CaLa2Zn (Immm) was studied in LDA (remark: doubtful: it includes the strain energy of another functional's geometry), where its energy of formation equals -0.1 eV per atom.

Within HSE06, Be₄Sn₄P₄Bi₃Sb (P1, No. 1) is found to have an energy of formation of -0.1 eV per atom.

Within PBEsol, Zn₃HgS₃Se (R3m, No. 160) is found to have an energy of formation of -0.6 eV per atom.

Cd₂Be₃MgSe₆ (P1, No. 1) was studied in r2SCAN, where its energy of formation equals -0.9 eV per atom.

Within MACE-MPA-0+D3(BJ) (machine-learned potential), Ca6Si2SO (C2/m) is found to have an energy of formation of -1.3 eV per atom.

PdV₈ (I4/mmm, No. 139) was studied in HSE06, where its energy of formation equals -0.1 eV per atom.

Within HSE06, Ga₄Pt₂RhBa (R3̄m, No. 166) (remark: doubtful: it includes the strain energy of another functional's geometry) is found to have an energy of formation of -0.8 eV per atom.

Within PET-OMat-S (machine-learned potential), SnGa₂Ba₂GeSb₆ (Pm, No. 6) is found to have an energy of formation of -0.3 eV per atom.